trigonal BaAlP2O8 (P-3m1) by MACE-MPA-0 (machine-learned potential) → lowest optical phonon at the zone centre (negative if imaginary) -40.90 cm⁻¹
rhombohedral rubidium iodate (R3m), in the unit cell of KIO3 by r2SCAN meta-GGA → static dielectric constant 7.2
orthorhombic CsRbSrCaAs2 (Pmm2) by HISS (remark: doubtful: it includes the strain energy of another functional's geometry) → energy of mixing from Rb2SrCaAs2 and Cs2SrCaAs2 in the P-4m2 structure 2.738 meV/atom
cubic Rb2CaMgF6 (Fm-3m), pressure: 3 GPa by SevenNet-0+D3(BJ) (machine-learned potential) → volume 14.9 Å³ per atom
monoclinic Sr2Ag3In (Cm), pressure: 1 GPa by HSEsol+SOC → calculated band gap 0.00 eV
monoclinic NbOBr2I (C2/m) by rVV10 → electron effective mass 2.64 electron masses
rhombohedral LAO (R-3c), (0001) in-plane biaxial strain of -4.5%, no out-of-plane cell relaxation by DFT (PBEsol) (remark: without LO-TO splitting) → highest zone-center phonon 871 cm⁻¹
tetragonal AgCdSbO4 (I-4), in the unit cell of AgZnSbO4 by TM (remark: doubtful: the gap is so narrow that the bands may be crossed or inverted) → calculated smallest direct gap 0.316 eV